Calculated properties

* ScInSb2S6 [R3m, no. 160]: HSE06 hybrid DFT theoretical band gap 1.2 eV
* NbRuIr [P63/mmc, no. 194]: HISS+SOC theoretical band gap 0.0 eV
* LiCu2VSe4 [P-42m, no. 111]: DFT-LDA theoretical band gap 0.7 eV
* Y4Ga3Si [Cm, no. 8]: DFT-LDA theoretical band gap 0.0 eV
* Ga2AlP3 [P3m1, no. 156]: HSE06 hybrid DFT theoretical band gap 2.2 eV
* CsRbMg2As2 [P4mm, no. 99]: HSE06 hybrid DFT theoretical band gap 1.8 eV
* IrSi2 [P-62m, no. 189]: HSE06 hybrid DFT theoretical band gap 0.0 eV
* ZrRh2Li [P4/mmm], +2.4% shear strain between [110] and [001]: HSE12 theoretical band gap 0.0 eV
* MgCu2B2 [I4/mmm, no. 139]: TM theoretical band gap 0.0 eV
* WTi3 [Cmmm, no. 65]: DFT (PBEsol) theoretical band gap 0.0 eV
* thortveitite-type In2Ge2O7 [C2/m, no. 12], +1.5% (001) biaxial strain: vdW-DF theoretical band gap 1.1 eV [experiment: unstrained In2Ge2O7 (C2/m): band gap 4.43 eV]
* rock-salt BaTe [Fm-3m], +1.5% biaxial strain in the (110) plane: HSE06@PBE theoretical band gap 2.1 eV
* ordered Sc0.75Al0.25N [Pm-3m, no. 221], +3% (001) biaxial strain: DFT (PBEsol) theoretical band gap 0.2 eV
* Mn3Ni [Pm-3m, no. 221]: HSE06 hybrid DFT (remark: doubtful) theoretical band gap 0.0 eV
* CaSc2ZrO6 [R3, no. 146]: DFT (PBEsol) theoretical band gap 4.4 eV
* Ba2MgS2Cl2 [I4/mmm, no. 139]: DFT (PBEsol) theoretical band gap 2.6 eV
* SnPt2S4Se2 [P3m1, no. 156], +3% strain along the [1-100] axis, no transverse cell relaxation: DD-PBE0 theoretical band gap 0.7 eV
* Zr2NS [P63/mmc, no. 194]: DFT (PBEsol) theoretical band gap 0.0 eV
* FrBiBr6 [R-3, no. 148], +2.25% (11-20) biaxial strain: r2SCAN meta-GGA theoretical band gap 0.4 eV
* Ca2SnTe3 [C2/m, no. 12]: r2SCAN+rVV10 theoretical band gap 1.3 eV
* Ag5Sn [R32, no. 155], +3.6% (10-10) biaxial strain: HSE06 hybrid DFT theoretical band gap 0.0 eV
* Ga3B4P7 [I-4m2, no. 119], ε_biax = -3% in the (100) plane, all other strains zero: r2SCAN+D4 (remark: doubtful: the gap is so narrow that the bands may be crossed or inverted) theoretical band gap 0.1 eV
* Ta5Nb3 [P4/mmm]: r2SCAN meta-GGA theoretical band gap 0.0 eV
* MgGaP [P4/nmm, no. 129]: LDA (VWN) theoretical band gap 0.0 eV